Relaxed structures from a DFT study of these cases:
- an N dangling bond (backed by three Ga) with added H near the interface of Si3N4 on GaN(1-100)
- an N dangling bond (backed by three Ga) near the interface of Si3N4 on GaN(1-100)

They can include metastable forms and reference structures, such as a clean host or a free molecule. Learned potentials proposed many of the starting structures, and made any amorphous part.

A periodic cell (Ga80H18N150Si50), relaxed in r2SCAN:
298
Lattice="12.7344 0 0 0 10.3688 0 -0.7444 -0.0573 24.4299" pbc="T T T"
Ga 4.671 2.427 0.436
Ga 7.785 2.583 0.438
Ga 10.949 2.445 0.514
N 4.547 4.464 0.524
N 1.421 9.603 0.614
Ga 1.464 2.527 0.66
N 10.83 4.454 0.748
N 1.288 4.572 0.698
N 7.689 4.6 0.696
N 10.852 9.685 0.683
Ga 7.709 7.646 0.924
Ga 1.272 7.684 0.909
Ga 4.55 7.742 0.93
Ga 10.831 7.718 0.931
N 4.715 9.685 0.85
N 7.763 9.527 1.3
N 9.342 1.958 1.533
Ga 12.544 10.332 1.52
N 3.092 1.928 1.6
N 12.541 1.918 1.556
N 6.246 2.003 1.57
Ga 2.946 5.133 1.577
Ga 3.018 10.337 1.639
Ga 9.403 0.04 1.723
Ga 6.094 5.11 1.686
Ga 9.28 5.12 1.742
Ga 12.441 5.142 1.697
Ga 6.166 0.089 1.777
N 6.092 7.042 1.835
N 2.907 7.084 1.753
N 12.412 7.101 1.85
N 9.286 7.052 1.877
H 7.783 9.234 2.28
Ga 12.521 2.541 3.435
Ga 3.02 2.56 3.446
Ga 9.34 2.552 3.448
N 2.967 4.513 3.441
N 12.528 9.718 3.424
Ga 6.178 2.569 3.458
N 6.125 4.505 3.514
N 12.49 4.491 3.515
N 2.971 9.698 3.475
N 9.304 4.489 3.553
Ga 2.932 7.735 3.569
Ga 9.324 7.746 3.647
Ga 6.114 7.751 3.616
Ga 12.478 7.761 3.621
N 6.142 9.726 3.602
N 9.379 9.724 3.573
N 1.398 1.932 4.369
N 4.586 1.934 4.413
N 7.759 1.935 4.411
N 10.938 1.928 4.395
Ga 1.369 5.141 4.406
Ga 4.531 5.154 4.431
Ga 1.374 10.348 4.384
Ga 10.974 10.349 4.441
Ga 7.76 -0.008 4.482
Ga 10.91 5.139 4.464
Ga 7.714 5.157 4.459
N 1.35 7.098 4.483
N 4.516 7.106 4.496
N 7.709 7.111 4.519
N 10.906 7.094 4.537
Ga 4.539 10.352 4.456
Ga 1.385 2.561 6.236
N 1.373 9.702 6.231
Ga 4.57 2.573 6.263
Ga 7.748 2.571 6.27
Ga 10.935 2.556 6.261
N 1.379 4.512 6.255
N 4.55 4.523 6.272
N 7.721 4.518 6.29
N 10.911 4.504 6.298
Ga 1.362 7.743 6.305
Ga 10.907 7.74 6.348
Ga 4.537 7.754 6.32
Ga 7.719 7.751 6.338
N 4.537 9.709 6.281
N 7.751 9.705 6.29
N 10.957 9.697 6.276
Ga 6.145 -0.012 7.168
N -0.197 1.919 7.188
N 2.972 1.935 7.185
N 6.156 1.942 7.208
N 9.344 1.924 7.193
Ga -0.215 5.136 7.196
Ga 9.311 5.143 7.225
Ga 2.962 5.156 7.205
Ga 6.135 5.162 7.221
N 2.947 7.108 7.223
N 6.124 7.116 7.241
N 9.304 7.096 7.244
N 12.51 7.09 7.221
Ga -0.192 10.334 7.196
Ga 2.945 10.349 7.183
Ga 9.354 10.338 7.176
Ga -0.192 2.536 9.049
Ga 2.981 2.585 9.033
Ga 9.344 2.553 9.049
N -0.21 4.486 9.031
Ga -0.243 7.725 9.044
Ga 2.95 7.757 9.046
N -0.181 9.681 9.03
N 2.956 9.712 9.014
N 6.15 9.726 8.977
N 9.343 9.68 8.985
Ga 6.162 2.594 9.065
N 2.983 4.533 9.051
N 6.144 4.537 9.059
N 9.292 4.5 9.062
Ga 9.283 7.727 9.076
Ga 6.131 7.771 9.073
Ga 4.565 0.034 9.87
Ga 7.755 -0.017 9.873
Ga 10.91 5.094 9.947
N 10.889 7.047 9.935
N 1.351 7.092 9.944
Ga 10.934 10.289 9.911
N 1.418 1.909 9.99
N 7.76 1.946 9.995
N 10.947 1.875 9.966
N 4.553 1.993 10.006
Ga 1.377 5.133 9.961
Ga 4.575 5.177 10.013
Ga 7.708 5.156 10.041
N 4.532 7.128 9.979
N 7.692 7.107 10.035
Ga 1.395 10.324 9.997
N 7.757 9.685 11.639
N 4.613 9.781 11.641
N 10.9 4.399 11.749
Ga 1.295 7.735 11.748
N 10.947 9.585 11.69
Ga 1.458 2.525 11.834
Ga 10.974 2.457 11.823
N 1.405 4.469 11.783
Ga 10.831 7.644 11.758
Ga 4.487 7.823 11.778
Ga 7.799 2.599 11.858
Ga 4.565 2.675 11.87
N 4.608 4.621 11.88
N 7.658 4.55 11.902
Ga 7.649 7.762 11.893
N 1.431 9.692 11.856
Ga 6.224 0.052 12.542
N 6.173 1.973 12.647
N -0.304 6.961 12.628
Ga 9.358 10.146 12.621
N -0.097 1.85 12.747
Ga -0.237 4.962 12.705
N 2.854 7.105 12.701
N 9.382 1.736 12.787
Ga 9.332 4.962 12.784
Ga 2.942 5.171 12.762
N 9.269 6.945 12.764
Ga -0.23 10.245 12.753
Ga 3.137 10.337 12.765
N 6 7.373 12.932
N 3.034 1.93 12.974
Ga 6.121 5.303 13.041
H 6.164 2.15 13.654
N 3.84 9.173 14.144
H 11.963 9.894 14.14
Si 2.669 7.987 14.226
N 8.963 9.205 14.21
N -0.314 4.042 14.345
Si -0.297 7.42 14.295
N 9.297 3.886 14.367
N 3.165 4.35 14.413
Si 9.279 7.548 14.442
Si 5.452 8.561 14.357
N 6.367 9.978 14.37
Si 9.579 2.196 14.507
Si -0.106 2.381 14.456
Si 2.911 2.664 14.645
N 1.056 8.453 14.61
N 6.021 5.001 14.989
N 10.883 7.517 14.961
N 11.165 1.78 15.125
Si 7.873 10.049 15.185
N 1.4 2.146 15.39
N 0.291 6.284 15.411
Si 4.477 4.425 15.52
N 8.426 6.33 15.492
H 11.168 0.862 15.554
N 8.577 1.238 15.624
N 2.877 7.147 15.684
N 4.274 2.653 15.799
Si -0.36 4.824 15.845
N 5.573 7.578 15.751
Si 9.18 4.689 15.852
H 10.939 7.297 15.949
Si 6.764 6.315 16.033
Si 1.274 7.441 16.088
H 7.326 3.522 16.443
N 10.778 4.854 16.51
N 7.682 9.053 16.547
Si 4.193 7.115 16.688
H 6.705 8.818 16.693
N 2.229 0.107 16.888
N 8.248 3.568 16.878
N 4.263 5.371 16.983
Si 1.617 1.754 17.134
H 1.589 4.864 17.106
N 0.646 4.506 17.228
Si 8.646 1.891 17.294
Si 4.425 2.239 17.465
N 0.793 8.017 17.563
H 9.903 9.772 17.569
Si 1.038 9.718 17.843
N 6.611 6.26 17.894
Si 8.531 9.471 17.946
N 12.044 9.948 17.931
N 4.784 0.598 18.022
N 2.848 2.518 18.134
Si 10.861 5.345 18.119
N 3.841 8.097 18.075
Si 3.43 9.841 18.095
N 5.623 3.287 18.232
Si 5.373 5.089 18.246
N 7.739 0.672 18.306
N 0.234 2.003 18.263
N 10.1 2.12 18.27
N 10.9 7.04 18.296
Si 12.08 8.212 18.462
Si 11.499 1.048 18.698
Si 0.37 3.705 18.719
H 2.325 6.199 18.856
Si 6.209 0.276 19.027
N 9.331 5.134 18.97
N 8.46 8.082 18.96
N 11.577 4.227 19.237
N 2.086 9.848 19.231
Si 6.858 7.512 19.276
Si 9.963 3.522 19.405
Si 9.534 6.843 19.385
Si 3.416 6.998 19.408
N 6.038 9.007 19.403
N 4.755 5.846 19.702
Si 5.799 2.768 19.903
Si 2.76 2.883 19.856
N 1.569 4.168 19.911
H 7.512 4.353 19.886
N -0.149 8.361 20.072
H 5.333 8.933 20.133
N 11.04 0.45 20.352
N 6.017 1.172 20.51
N 4.315 3.263 20.497
Si 1.481 8.929 20.512
N 6.965 3.836 20.579
N 2.82 7.833 20.809
N 9.456 2.829 20.926
N 2.116 1.811 21.002
H 12.074 3.353 20.951
N 9.973 6.885 21.005
N 6.877 7.23 21.001
Si 4.771 4.795 21.107
H 10.686 6.18 21.21
Si 11.868 9.499 21.161
H 7.025 6.274 21.29
H 2.779 1.148 21.38
Si 10.622 1.703 21.547
N -0.633 2.527 21.538
Si 1.741 4.979 21.46
N 0.688 9.781 21.8
Si 8.029 3.227 21.869
N 3.342 5.209 21.874
Si 0.956 2.318 22.149
Si 5.892 0.999 22.304
N 1.151 6.391 22.352
Si 9.777 7.824 22.384
Si 6.93 8.281 22.447
H 11.556 3.894 22.469
Si 2.615 7.451 22.499
N 10.976 9.054 22.529
N 8.51 9.031 22.645
N 1.207 3.917 22.66
N 5.57 4.831 22.683
N 5.728 9.582 22.67
N 7.121 2.1 22.901
N 8.446 4.596 22.852
N 11.445 4.84 22.856
N 2.68 9.18 23.102
N 10.142 1.319 23.189
N 4.424 1.255 23.301
Si 0.322 5.195 23.424
Si 4.064 5.286 23.427
Si 9.826 10.019 23.377
Si 1.208 10.075 23.378
Si 6.986 5.314 23.512
Si 4.181 9.918 23.526
N 1.015 1.385 23.561
Si 9.947 5.154 23.576
N 6.889 7.012 23.619
N 9.887 6.816 23.73
N 3.739 6.92 23.677
H 0.009 6.802 24.09
